Computed values

[r2SCAN] Y3Ag2Sn4 (C2/m): electrons per atom (filled shells, Y 4d) = 2.1, band centre from the Fermi level (filled shells, Y 4d) = -2.31 eV, electrons per atom (filled shells, Ag 4d) = 9.8, band centre from the Fermi level (filled shells, Ag 4d) = -5.59 eV, electrons per atom (filled shells, Sn 5s) = 1.4, band centre from the Fermi level (filled shells, Sn 5s) = -7.89 eV
[r2SCAN] Na3Mg2TcO6 (C2/m): effective density of valence states at 300 K = 2.8e+20 per cm³, distance to the next valence band of its spin = 0.18 eV, distance to the valence top of the other spin = 1.68 eV
[r²SCAN+rVV10] C7H7AgO3S (P21/c): electron mass within layers = 0.96 m_e, electron density of states mass = 1.4 m_e, effective density of conduction states at 300 K = 4.4e+19 per cm³, distance to the next conduction band = 0.14 eV, hole mass = 7.5 m_e, hole mass within layers = 5.0 m_e
[r2SCAN] La5CS4 (I4/m): permittivity at 633 nm (ε1) = 1.3, permittivity at 633 nm (ε2) = 3.4